Simulation summary

compound, space group, system, method, remark, result
Ta2Pd3, #139, -, DFT-r2SCAN, -, unit-cell parameter a 2.822 Å; c-axis lattice parameter 19.92 Å
La2Pt2SbP, P3m1, "(11-20) surface, 8.8 Å film", r²SCAN+SOC, -, electron affinity (EA) 3.64 eV
(110) Fe2Pt3Ni surface, #123, 7.6 Å thick film, EAM (force field), -, specific surface energy 2.61 J/m²
TiMnIr2Co2Al2, #115, "neutral Co on the Ti site, cell size N_atoms = 32", SCAN+rVV10, -, DOS within ~0.4 eV of EF 0.261 states/eV per atom; near-EF spin polarization 53.63 %; total spin magnetic moment of the cell 25 μB; maximum atom-resolved spin moment 3.413 μB
kesterite Cu2ZnGeS4, I-4, "Nb substituting for Ge, 1 in 4", DFT-PBEsol, -, total spin magnetic moment of the cell 0.926 μB; maximum atom-resolved spin moment 0.613 μB
C15 YbIr2, -, "Sc dopant on an Yb site, substitution level 1/8", OFR2, -, DOS within ~0.4 eV of EF 0.770 states/eV per atom
(100) SrLaGaO4 surface, #107, 7.7 Å thick film, r²SCAN+D3(BJ)-ATM, doubtful: it includes the strain energy of another functional's geometry, specific surface energy 1.32 J/m²
Pt9Zn2Sn, #123, "Pd dopant on a Pt site (site 2 of 4), substitution level 1/18", DFT-r2SCAN, -, unit-cell parameter a 3.944 Å; c-axis lattice parameter 11.79 Å; mean dopant–neighbour distance over the 12 closest atoms 2.756 Å; relative change in volume per atom -0.078 %
Pd6AlSn2, P-62m, "(10-10) surface, 18.2 Å film", DFT-r2SCAN, -, DOS within ~0.2 eV of EF 0.310 states/eV per atom
NbBSe, R-3m, "neutral B vacancy, 24-atom cell", rev-vdW-DF2, -, DOS within ~0.4 eV of EF 0.318 states/eV per atom
RuAgCu2, #156, -, DFT-PBEsol, doubtful, net spin moment 0.07 μ_B/atom
BaZnP2O7, #2, "Ga dopant on a Zn site, substitution level 1/4", r²SCAN+D3(BJ)-ATM, -, calculated largest gap near EF 2.922 eV; calculated energy separation between the highest filled and lowest empty states 1.239 eV
(110) Hf5Ru4In surface, #123, 6.7 Å thick film, DFT-HSE06, -, calculated energy band gap 0.00 eV
HfTa3WC5, I4mm, "(110) surface, 4.5 Å film", HSE12s, doubtful: it includes the strain energy of another functional's geometry, specific surface energy 1.81 J/m²
AlSbSe4, #12, "neutral interstitial Al, relative to the pure elements, supercell of 36 atoms", rVV10, doubtful: it relaxed to a cell whose proportions differ from the given one's by over 8%, E_f -2.19 eV
Pd5Au, #12, -, DFT-PBEsol, -, ΘD (elastic) 265.0 K